DFT results

Nb2Ru2CN (Imma) / PET-OMat-S (machine-learned potential) / bulk modulus B 274 GPa
PbSnSSe (Cm) / hybrid DFT (HSE06) / length of lattice vector a 14.75 Å / lattice constant b 4.159 Å / unit-cell edge length c 8.918 Å / ρ_calc 6.566 g/cc / mean nearest-neighbour distance 2.691 Å / β (conventional cell) 126.1 °
Pb4SnS3Se2 (Imm2), neutral Pb-on-Se antisite (next to 6 Pb), 30-atom cell, from the pure elements / DFT-PBEsol / formation energy 2.86 eV
Hf2TeSe5 (Pm) / r2SCAN+D3(BJ) / V/N 24.8 A^3/atom